Simulation summary

formula & symmetry & case & method & remark & result \\
\hline
indium(II) telluride & Fm-3m & Ir_In defect, 1-in-16 replacement & DFT-r2SCAN & - & cell length a 6.200 Å; average distance from the dopant site to its 6 nearest neighbors 2.735 Å; relative change in volume per atom -1.448 % \\
IrBaGe(100) surface & P4/nmm & 4.2 Å thick film & HISS+SOC & - & calculated band gap Eg 0.00 eV \\
PdIn & Pm-3m & Nb substituting for In, 1 in 16 & DFT-HSE06 & - & density of electronic states g(E) within roughly 0.4 eV on either side of the Fermi level 0.368 states/eV per atom \\
Sn2Ag2La & I4/mmm & - & HSE12 & - & calculated band gap Eg 0.00 eV \\
Cr2Ti2C3(001) surface & C2/m & 9.6 Å thick film & DFT-r2SCAN & doubtful: the cells may be in different spin or electronic states, so their differences needn't come from the stated change & surface energy per unit area 1.93 J/m² \\
IrZrSi(100) surface & Pnma & 9.8 Å thick film & DFT-PBEsol & - & work function Φ 4.82 eV \\
CuV9(010) surface & Cmmm & 4.0 Å thick film & DFT-r2SCAN & - & avg. NN distance rNN 2.336 Å; slab thickness d between the centres of the outermost atoms 1.880 Å; shortest interatomic distance 2.289 Å \\
Ta8Ir & I4/mmm & - & optPBE-vdW & - & density of electronic states g(E) within roughly 0.4 eV on either side of the Fermi level 0.921 states/eV per atom \\
In5NP3As(11-20) surface & R3m & 8.1 Å thick film & DFT-r2SCAN & - & surface energy per unit area 0.53 J/m² \\
MnY2S4 & Cmc2_1 & O_S defect (site 4 of 4), 1-in-16 replacement & DFT-r2SCAN & not the ground state & total magnetization of the cell 20 Bohr magnetons; max. atomic spin moment ms 4.469 Bohr magnetons \\
diindium trisulfide & Cm & neutral H_i defect, 35 atoms per supercell & DFT-r2SCAN & - & maximum host-atom displacement Δr_max 0.305 Å \\
calcium triphosphide(100) surface & C2/m & 7.9 Å thick film & DFT-r2SCAN & - & valence band maximum below the vacuum level 4.10 eV \\